Computed values

At the HSE06 hybrid DFT level, CoPtAl₂ in P1, No. 1 (remark: doubtful: it includes the strain energy of another functional's geometry) shows a formation energy from the elements of -0.85 eV atom⁻¹. At the r2SCAN meta-GGA level, MgSc₃O in Cmcm, No. 63 shows a formation energy from the elements of -1.30 eV atom⁻¹. According to DFT-LDA, MgLi₂SiTe₄ in I-42m, No. 121 (remark: doubtful: it includes the strain energy of another functional's geometry) has a formation energy from the elements of -0.59 eV atom⁻¹. At the PBEsol+D3 level, LiIBr₂ in R-3m, No. 166 shows a formation energy from the elements of -1.32 eV atom⁻¹. According to r2SCAN meta-GGA, Ir₃Ag₂Cu₂ in I4mm, No. 107 has a formation energy from the elements of 0.20 eV atom⁻¹. At the r2SCAN meta-GGA level, ordered Sr₀.₅Ca₀.₅PbSe₂ in Imma, No. 74 shows a formation energy from the elements of -1.49 eV atom⁻¹. At the DFT-LDA level, BaSr₂Bi₂O₆ in I4/mmm, No. 139 (remark: doubtful: it includes the strain energy of another functional's geometry) shows a formation energy from the elements of -2.30 eV atom⁻¹. At the GGA-PBEsol level, Sr₂PtNiO₆ in R-3, No. 148 shows a formation energy from the elements of -1.57 eV atom⁻¹. At the GGA-PBEsol level, Ca2Ag in I4/mmm shows a formation energy from the elements of -0.20 eV atom⁻¹. According to RPA@r2SCAN, TaRhAuZn in I-4m2, No. 119 has a formation energy from the elements of -0.22 eV atom⁻¹. According to PET-OMAD-S (machine-learned potential), CdPb₄S₄Se in R3m, No. 160 has a formation energy from the elements of -0.54 eV atom⁻¹. According to PET-MAD-S 1.6 (machine-learned potential), Cd₉Li in Pmmm, No. 47 has a formation energy from the elements of -0.06 eV atom⁻¹. According to N12, CoAu5 in Cmmm (remark: not the ground state) has a formation energy from the elements of 0.14 eV atom⁻¹. At the MACE-MPA-0 (machine-learned potential) level, InBP₂ in P-4m2, No. 115 shows a formation energy from the elements of 0.04 eV atom⁻¹. At the GGA-PBEsol level, K₄HgP₂ in R-3m, No. 166 shows a formation energy from the elements of -0.38 eV atom⁻¹. At the OFR2 level, Na₂YBiO₄ in P2/m, No. 10 shows a formation energy from the elements of -2.12 eV atom⁻¹. According to PET-OMAD-S (machine-learned potential), mercury(II) cyanamide (HgCN₂) in R-3m, No. 166 has a formation energy from the elements of 0.44 eV atom⁻¹. Experimentally, HgCN2 (phase not stated) has a formation enthalpy of 276 kJ/mol, or 0.715 eV/atom (298 K). At the DFT-LDA level, Na₂MgC₂O₆ in R-3, No. 148 (remark: doubtful: it includes the strain energy of another functional's geometry) shows a formation energy from the elements of -2.15 eV atom⁻¹. At the r2SCAN+rVV10+SOC level, ScInS₂ in P6₃/mmc, No. 194 shows a formation energy from the elements of -1.58 eV atom⁻¹. At the r2SCAN+D3(BJ) level, Sr₂CaZr₃O₉ in Pm, No. 6 (remark: doubtful: it includes the strain energy of another functional's geometry) shows a formation energy from the elements of -3.64 eV atom⁻¹. According to optB86b-vdW, Ti2Co3Si in P63/mmc (remark: doubtful: it includes the strain energy of another functional's geometry) has a formation energy from the elements of -0.63 eV atom⁻¹. According to SevenNet-l3i5 (machine-learned potential), KLiNb2O6 in Amm2 has a formation energy from the elements of -2.42 eV atom⁻¹. At the optPBE-vdW level, BaHfSe₃ in P6₃/mmc, No. 194 shows a formation energy from the elements of -1.68 eV atom⁻¹. According to GGA-PBEsol, FeMoB₂ in Amm2, No. 38 has a formation energy from the elements of -0.43 eV atom⁻¹.